First-principles data

Crystal	Symmetry	System	Functional	Remark	Result
scheelite-type LuVO4	I41/a	Sr substituting for Lu, 1 in 4	PBEsol+U	-	net spin moment of the cell 0.994 μB; largest spin moment on one atom 0.124 μB
HfVSi2O7	C2	F substituting for O (site 1 of 4), 1 in 21	DFT (PBEsol)	-	net spin moment of the cell 8 μB; largest spin moment on one atom 2.269 μB
GeS2	I-42d, no. 122	substitutional vanadium impurity at the Ge site, 1-in-16 replacement	DFT (r2SCAN)	-	net spin moment of the cell 1 μB; largest spin moment on one atom 0.932 μB
Cu2MnZrS4	Fmm2, no. 42	substitutional Ga impurity at the Mn site (GaMn), 1-in-4 replacement	DFT (r2SCAN)	doubtful: the moment doesn't fit the electron count, so bands are partly filled on this k-mesh	net spin moment of the cell 4.792 μB; largest spin moment on one atom 4.180 μB
Na2Li2RuO4	C2/m, no. 12	substitutional Hg impurity at the Li site (HgLi), 1-in-6 replacement	r2SCAN+rVV10	not the ground state	net spin moment of the cell 7 μB; largest spin moment on one atom 1.392 μB
RbAsO2	Pbcm, no. 57	neutral As monovacancy (VAs), 32-atom host supercell	DFT (PBEsol)	-	net spin moment of the cell 1 μB; largest spin moment on one atom 0.427 μB
Cs2V5O13	I4mm, no. 107	neutral Ne interstitial (Ne_i), 40-atom host supercell	r2SCAN+D3(BJ)-ATM	-	net spin moment of the cell 2 μB; largest spin moment on one atom 0.604 μB
BaSn2F5I	Pmma	O substituting for F (site 3 of 3), 1 in 20	DFT (PBEsol)	doubtful: the moment doesn't fit the electron count, so bands are partly filled on this k-mesh	net spin moment of the cell 0.667 μB; largest spin moment on one atom 0.093 μB
Cu2NiSnO4	P2/m, no. 10	substitutional Cd impurity at the Cu site (CdCu) (site 1 of 2), 1-in-8 replacement	r2SCAN+rVV10	doubtful: the moment doesn't fit the electron count, so bands are partly filled on this k-mesh	net spin moment of the cell 7.85 μB; largest spin moment on one atom 1.654 μB
Cd6S5Se	P1, no. 1	substitutional As impurity at the S site (AsS) (site 2 of 3), 1-in-15 replacement	EV93	-	net spin moment of the cell 0.998 μB; largest spin moment on one atom 0.282 μB
MgMoF6	C2/m	O substituting for F (site 1 of 2), 1 in 24	r2SCAN+D3(BJ)	-	net spin moment of the cell 7 μB; largest spin moment on one atom 1.261 μB
Cs2BaCd2Se4	C2/m	Sb substituting for Se (3-fold site), 1 in 12	MS1	-	net spin moment of the cell 0.999 μB; largest spin moment on one atom 0.250 μB
corundum-type In2S3	-	substitutional As impurity at the S site (AsS), 1-in-18 replacement	r2SCAN+D3(BJ)	-	net spin moment of the cell 1 μB; largest spin moment on one atom 0.424 μB
BaFeO6I	P312, no. 149	neutral Ba self-interstitial (Ba_i), 27-atom host supercell	DFT (PBEsol)	not the ground state	net spin moment of the cell 13 μB; largest spin moment on one atom 3.715 μB
Mg2GeO4	Fd-3m	Ag substituting for Mg, 1 in 16	PBEsol+SOC	-	net spin moment of the cell 0.996 μB; largest spin moment on one atom 0.406 μB; largest orbital moment on one atom, in size 0.126 μB
Al4NP2As	Cm, no. 8	neutral P monovacancy (VP) (site 2 of 2), 32-atom host supercell	DFT (r2SCAN)	-	net spin moment of the cell 1 μB; largest spin moment on one atom 0.130 μB